Simulation summary

Ru(EtCp)2 adsorbed on Ge(100)-(2×1), with one H on each dimer atom, adsorbed without dissociation, 0.78/nm² by HSE06-D3//r2SCAN+rVV10 (remark: not checked against measurements) => adsorption energy E_ads (negative = exothermic) -0.83 eV
near-interfacial V_O in an amorphous Al2O3/SiO2 bilayer, both layers amorphous, d = 2.1 Å from interface 2 into a-Al2O3, local coordination 3 × Al by hybrid DFT (HSE06) (remark: one site in one model; this method missed its lab check) => A_iso(27Al) of the atom with the highest spin population, q = -1 171.6 MHz
fcc iridium (001) junction containing 15.2 oxygen atoms per square nanometre at the interface, bottom layer named first, in-plane close-packed directions parallel by RPBE (remark: the same calculation in r2SCAN missed its lab check; an idealized interface; the parted faces rebuild; a lower structure may exist) => smallest work of separation among the possible fracture planes 0.72 J/m²
α-quartz SiO2 in P3221, F on O's site next to P on Si's site, charge 0, atom: O with 1 P at 1.60 Å and 1 Si at 1.61 Å, 1.5 Å from the defect by HSE06 ΔSCF on r2SCAN geometries (remark: such values missed their lab check) => O 1s core-level shift relative to the perfect crystal -0.12 eV
S at the Σ7 (321)[-111] symmetric tilt grain boundary in fcc Cu, one solute atom per 0.96 nm² by DFT (r2SCAN) (remark: only its sign was checked against measurements) => Rice-Wang change in cleavage work per impurity atom (negative when embrittling), impurity left in place on cleavage -1.46 eV, change in the Griffith work of interfacial separation due to the solute (solute left at the site where cleavage finds it) -0.24 J/m²
the aqueous conversion of [ZrF(OH)(H2O)6]²⁺ (dodecahedral, singlet) to [ZrF(OH)(H2O)4]²⁺ (octahedral, singlet), balanced by liquid water by LC-ωPBE-D3(BJ)/SMD//B3LYP-D4 with no outer waters (remark: not checked against measurements) => standard Gibbs free energy change at 25 °C -7.2 kJ mol⁻¹
gaseous AlMe2(hfac)⁺, doublet, cation of: (hexafluoroacetylacetonato)dimethylaluminium by ωB97X-D3(BJ) => zero-point energy EZP 3.785 eV
amorphous In2O3 (a-In2O3), In atom (bonded to 5 O; to 6 O without the defect; 3.03 Å from the defect) at interstitial H (charge -1; as H on metal; nearest metals In at 1.9 Å, In at 2.0 Å, In at 2.9 Å, In at 3.0 Å and In at 3.2 Å) by LAK on r2SCAN geometries (remark: such values missed their lab check, which had only other elements; a learned potential made the glass; usually not the lowest form at this charge; the sign means little, as η is near 1) => indium-115 quadrupolar coupling C_Q -101 MHz
anatase TiO2(101), initially without adsorbates, modified by swapping 5.2 O per square nanometre for 2 F apiece, reaction O(surface) + F2(g) → 2 F(surface) + 1/2 O2(g), surface unit cell of 1.16 nm² by rev-vdW-DF2//r2SCAN+rVV10 (remark: not checked against measurements) => cumulative average reaction energy up to this coverage, starting from zero -4.30 eV
removal of one hydrogen atom from an isolated CHBrI molecule to leave CBrI by r2SCAN-D4//ωB97X-D3(BJ) (remark: not checked against measurements) => bond dissociation energy at 0 K 3.85 eV
slab model of the orthorhombic Pca21 ZrO2 (001) surface (free-standing, 3 cation layers), polar axis ∥ c, H2O adsorbed on both sides (2 per side per 27 Å² cell), the positive side losing 1 H⁺ per cell to the negative side by PBEsol on r2SCAN+rVV10 geometries (remark: not checked against measurements; sensitive to the arrangement of H) => ΔE_vac (P+ surface minus P− surface) 0.30 eV
AlN(10-10), with one OH on each top Al and one H on each top N, after replacing 4.3 OH per nm² by Cl, reaction OH(surface) + 1/2 Cl2(g) → Cl(surface) + 1/2 O2(g) + 1/2 H2(g), surface unit cell of 0.93 nm² by r2SCAN+rVV10 (remark: not checked against measurements; the starting surface has a lower form) => cumulative average reaction energy up to this coverage, starting from zero 1.42 eV
GaMe3 adsorbed on fluorinated wurtzite ZnO(10-10), with 11.9 F per nm², adsorbed without dissociation, 0.75/nm² by r2SCAN+rVV10 (remark: not checked against measurements; partly dissociated, with a bond stretched by over 18%; the surface is metastable, as it has a lower form; at best metastable, as a reacted form is lower in r2SCAN+rVV10; a bond of the surface opens) => adsorption energy E_ads (negative = exothermic) -1.07 eV
otherwise H-passivated 4H-SiC(0001) surface with bilayer-high steps, reaction N2(g) → N2* (addition to dangling bonds; one N atom bonds to each site) at two neighbouring atoms of a step's edge (bare C and bare C), surface cell area 2.62 nm² by HSE06-D3(BJ)//r2SCAN+rVV10 (remark: r2SCAN+rVV10 missed its lab check on barriers; a spin crossing wasn't calculated; its electronic state is in doubt) => forward reaction barrier from the adsorbed state 1.09 eV, ΔETS with reactants at infinite separation as reference 0.93 eV, backward barrier from an intermediate 0.75 eV, overall energy barrier (largest rise from any state to a later one) 1.09 eV
cubic rhodium aluminide in Pm-3m, No. 221, unsupported 1.05-nm-thick nanosheet with (110) faces, made, 5 monolayers, 300 K, transport along [001] by PBEsol on rescaled r2SCAN geometries (remark: not checked against measurements) => Sharvin conductance per width GSh/W at a Fermi-level offset of -0.2 eV 9.59 G₀/nm, Sharvin conductance per width GSh/W at a Fermi-level offset of -0.1 eV 9.25 G₀/nm, Sharvin conductance per width GSh/W at a Fermi-level offset of +0.1 eV 9.17 G₀/nm, Sharvin conductance per width GSh/W at a Fermi-level offset of +0.2 eV 9.24 G₀/nm
(111)-oriented silicon in which every top surface atom carries one H atom, etch step (*Si)SiH2Cl + HF(g) + H2O(g) → *SiH + H2O(g) + SiH2ClF(g) (HF breaking the last Si-Si back bond, with H2O as the proton's relay), 1.15 nm² supercell by transition-state theory on r2SCAN+rVV10 (remark: this method missed its lab check on barriers) => log base 10 of the per-second reaction rate constant of the adsorbed species at 25 °C -7.6, log base 10 of the per-second reaction rate constant of the adsorbed species at 250 °C 0.0, log base 10 of the per-second reaction rate constant of the adsorbed species at 600 °C 3.9
a-InGaZnO4 (low density, 5.24 g/cc), Ga atom (bonded to 4 O; 3.25 Å from the defect) at an O vacancy (charge 0; the missing O was bonded to 2 Ga and 1 Zn; nearest metals Ga at 1.6 Å, Ga at 1.7 Å, Zn at 2.6 Å, Ga at 3.3 Å and Zn at 3.5 Å) by LAK on r2SCAN geometries (remark: such values missed their lab check; a learned potential made the glass) => ⁷¹Ga C_Q 12.6 MHz
CHNH2* decomposition to NH2* and CH* over the Si-terminated (210) facet of HfSi (lattice parameters ordered b < c < a) by r2SCAN+rVV10//rev-vdW-DF2 (remark: not checked against measurements) => surface reaction energy ΔE, each adsorbate in its own cell -0.32 eV
excess Ru atom in non-crystalline Al2SiO5, 0 charge state, average over supercells by DD-PBE0 on r2SCAN geometries (remark: not checked against measurements; a learned potential made the glass; an electronic state is unsure) => ΔE‡ for 10 Å migration from the lowest-energy site 3.00 eV
gaseous Si(iPr)F2, name: difluoro(isopropyl)silicon by ωB97M-V//ωB97X-D3(BJ) => RMS radius of the excess-electron orbital in the relaxed anion 1.9 Å
unsupported 8-cation-layer HfO2 (112) slab cleaved from the tetragonal P42/nmc phase, Miller indices referred to a 3.6 × 3.6 × 5.2 Å cell, 1 HF adsorbed per 36 Å² surface cell on each side by PBEsol on r2SCAN+rVV10 geometries (remark: not checked against measurements) => E_rel of the parent crystal (reference: bulk monoclinic P21/c) 134.8 meV per cation
Mo adatom on Nb(100) by r2SCAN+rVV10 => closest Nb separation at the diffusion saddle point (lowest-barrier hop) 2.41 Å, transition-state height above the clean surface's topmost atom, for the lowest-barrier hop 1.16 Å, Bader charge in the transition state (TS) of the easiest hop -0.72 e, size of the adatom's Hirshfeld spin moment at the activated state of the easiest hop 0.00 μ_B
indium zinc oxide (amorphous, 1 In per 1 Zn), O atom (bonded to 1 In and 3 Zn; 3.55 Å from the defect) at interstitial H (charge -1; as a hydroxyl; nearest metals Zn at 2.4 Å, Zn at 2.4 Å, Zn at 2.5 Å, In at 2.7 Å and In at 3.0 Å) by DFT (r2SCAN) (remark: such values missed their lab check; a learned potential made the glass; it may ionize in a larger cell; metals trap two of the electrons, and in HSE06 such forms are almost never as stable as charge +1) => ¹⁷O QCC (C_Q) -1.70 MHz, EFG asymmetry parameter η 0.89
the reaction CH3NC(CH3)NC* → CH2NC(CH3)NC* + H* on Ni(111) by r2SCAN+rVV10//rev-vdW-DF2 (remark: not checked against measurements) => surface reaction energy ΔE, each adsorbate in its own cell 0.16 eV